Computed values

1. beta-trisilicon tetranitride [No. 176], point defect Ti_Si, charge -2, spin 1, about Cs symmetry, nucleus: Si with 4 N at 1.72 to 1.74 Å, 4.66 Å from the atom with the most spin: DD-PBE0 on HSE06 geometries spin-up minus spin-down electron count in the atom's Voronoi cell 0.007 electrons
2. fluorinated β-Ga2O3(010), with 11.6 F per nm², ligand transfer F* + AlCl2(CH3) → Cl* + AlFCl(CH3), which hands Cl to a top Ga atom (originally bonded to 3 F and 2 O), 1.37 nm² cell: r2SCAN+rVV10 (remark: the surface is metastable, as it has a lower form) Bader charge of the reacting F atom in the activated complex -0.83 e, Bader charge of the reacting Al atom in the activated complex 2.47 e, Bader charge of the reacting Cl atom in the activated complex -0.63 e
3. D023 HfAl3 [I4/mmm]: rev-vdW-DF2 average volume per atom 17.0 Å³/atom
4. amorphous InGaZnO4 cooled from the melt at 270 K/ps, O atom (bonded to 1 In, 1 Ga and 1 Zn; 2.80 Å from the defect) at interstitial H (charge -1; as H on metal; nearest metals Ga at 1.7 Å, Zn at 1.8 Å, Zn at 2.6 Å, In at 3.0 Å and Ga at 3.1 Å): LAK on r2SCAN geometries (remark: such values missed their lab check; a learned potential made the glass; usually not the lowest form at this charge) C_Q (e²qQ/h) of ¹⁷O -3.19 MHz